Calculated properties

| crystal | symmetry | functional | result |
|---|---|---|---|
| TiNi9Ge2 | P4/mmm, no. 123 | r2SCAN meta-GGA | states at the Fermi level per eV per atom of its element (Ti 3d) 0.096; states at the Fermi level per eV per atom of its element (Ni 3d) 0.52; states at the Fermi level per eV per atom of its element (Ge 4s) 0.019; states at the Fermi level per eV per atom of its element (Ge 4p) 0.11 |
| Bi2O2(C4O4) | C2/m, no. 12 | r2SCAN+rVV10 | elastic constant (C11) 43.1 GPa; elastic constant (C12) 18.7 GPa; elastic constant (C13) 29.6 GPa; elastic constant (C22) 221 GPa; elastic constant (C23) 25.8 GPa; elastic constant (C33) 121 GPa |